rev-vdW-DF2 on r²SCAN+rVV10 geometries gives the reaction Na-O + H2O → Na-OH + H-O of one molecule with one Na-O bond in amorphous Na2Si2O5 (at one 2.48 Å bond picked for a low transition state, with the attacked Na bonded to 4 O, and the leaving O to 1 Si and 3 Na at angles of 96°, 120° and 121° to the bond) (remark: barely checked against measurements; a learned potential made the glass; other bonds change too; probably about 0.2 eV too low, to judge by coupled cluster on molecules; the search is unsure in glasses with a metal; leaves out any barrier to the bond's final parting) an activation barrier (from the molecule's lowest state beside the bond) of 0.56 eV.
r²SCAN with a full core hole gives an O atom (neighbours Ga at 1.88 Å (which has 4 O), Ga at 2.00 Å (3 O), Zn at 2.08 Å (4 O), Zn at 2.30 Å (4 O); 2.47 Å from the defect) at an O vacancy (charge 0; the missing O was bonded to 2 Ga and 2 Zn; nearest metals Ga at 1.5 Å, Zn at 1.8 Å, Zn at 1.9 Å, Ga at 2.4 Å and Zn at 3.5 Å) in melt-quenched amorphous InGaZnO4 (quench rate 3 K/ps) (remark: such values missed their lab check; a learned potential made the glass) a shift of the onset of the O K-edge absorption (relative to the same atom without the defect) of -0.03 eV and a shift of the centroid of the O K-edge absorption (relative to the same atom without the defect) of -0.39 eV.
HSE06 (relaxed in HSE06) predicts that N on O's site in amorphous In-Ga-Zn oxide (In:Ga:Zn = 1:3:2) (at an O site originally bonded to Ga at 1.82 Å, Zn at 1.99 Å, Zn at 2.00 Å, Zn at 2.02 Å) (remark: a learned potential made the glass; not checked against measurements, and a related check on crystals missed; one site in one model) has a reaction energy of filling the O vacancy (negative if favourable) (from ½N2, charge 0 when empty and -1 when filled, Fermi level at the conduction band minimum) of -0.05 eV and a reaction energy of filling the O vacancy (negative if favourable) (from ½N2, charge +2 when empty and -1 when filled, Fermi level at the conduction band minimum) of -0.49 eV.
rev-vdW-DF2 gives substitutional Ni at the Si site 4.2 Å below the Ru/Si-terminated CsCl-type RuSi(110) surface (remark: this method missed its lab check on pure metals) a substitution energy (Ni taken from ferromagnetic solid Ni, Si returned to solid Si) of 1.39 eV.
PBEsol ΔSCF on r²SCAN+rVV10 geometries gives a C atom (in C16H41N4Nb; bonded to 2 H, N and C; C-N 1.50 Å, C-C 1.51 Å) of reacted Nb(NtBu)(NEt2)3 (turned into C16H41N4Nb (with H2 from the slab, on O)) on α-cristobalite SiO2 (101) with silanol number αOH = 4.9 nm⁻² (single silanols) (coverage 0.61 per nm²) (remark: not checked against measurements; other products may be lower) a core-level C 1s binding-energy shift (relative to C bonded to 2 H, N and C in gaseous Nb(NtBu)(NEt2)3) of -0.10 eV.
r²SCAN predicts that interstitial C atom at a coherent twin interface on the (10-11) plane of hexagonal Ru (No. 194) (remark: not checked against measurements) has a segregation energy (on the lowest site in the fault, negative if bound) of -0.414 eV.
r²SCAN predicts that hexagonal RbAu4In6 (No. 187) (r2SCAN structure) has a ballistic conductance per area (across the (0001) plane) of 0.523 ×10¹⁵ S/m², a ballistic conductance per area (across the (10-10) plane) of 0.361 ×10¹⁵ S/m², a ballistic conductance per area (across the (11-20) plane) of 0.366 ×10¹⁵ S/m² and a ballistic conductance per area (across the (10-11) plane) of 0.492 ×10¹⁵ S/m².
r²SCAN predicts that the Si–Si complex (Si_Hf–Si_Hf) in monoclinic HfO2 (charge 0, atom: O with 1 Si at 1.68 Å and 2 Hf at 2.33 to 2.53 Å, 1.7 Å from the defect) has a Bader charge of O (ground state) of -1.52 e and a change in the Bader charge of O (from the perfect crystal) of -0.17 e.
transition-state theory on ωB97M-V//r²SCAN+rVV10 predicts that the reaction Si(nPr)(OMe)3 → Si(nPr)(OMe)2* + OMe* (Si(nPr)(OMe)3 = trimethoxy(propyl)silane) on hydroxylated monoclinic ZrO2(-111), with 4.5 bridging OH per nm² (1.33 nm² cell, gas at 10 Pa) (remark: r2SCAN+rVV10 missed its lab check on sticking probabilities; includes a rearrangement of the surface; with estimated vibrations) has a log10 of the rate constant of the reaction from the adsorbed state in s⁻¹ (250 °C) of 7.1.
scalar-relativistic r²SCAN predicts that an isolated neutral K–K atom pair (lowest electronic state found, spin-unrestricted) has an expectation value of S² (1.8 Å apart) of 0.00, an expectation value of S² (2 Å apart) of 0.00, an expectation value of S² (2.2 Å apart) of 0.00, an expectation value of S² (2.4 Å apart) of 0.00, an expectation value of S² (2.6 Å apart) of 0.00 and an expectation value of S² (2.8 Å apart) of 0.00.
rev-vdW-DF2 predicts that the dissociation step Mo(NH)Br4(ad) → MoBr4(ad) + NH(ad) on β-Mo2N(001) with mixed Mo/N termination (remark: this method missed its lab check; further bonds break past the saddle) has an activation barrier from the adsorbed reactant of 1.00 eV.
HSE06 (partly with r²SCAN force constants) + T-matrix and Boltzmann transport gives substitutional Ag in diamond cubic Si (charge +1, no free-carrier scattering, 1e20 defects/cm³, 300 K, relaxation-time approximation) (remark: the same calculation in r2SCAN missed its lab check on dopants that give free carriers; may not be converged in the phonon mesh; rough, as its electronic state depends on the k-points; rough, as an atom is too loosely held to be harmonic; the force constants are rough) a phonon frequency (below which 50% of the heat is carried) of 4.0 THz and a phonon mean free path (below which 50% of the heat is carried) of 29 nm.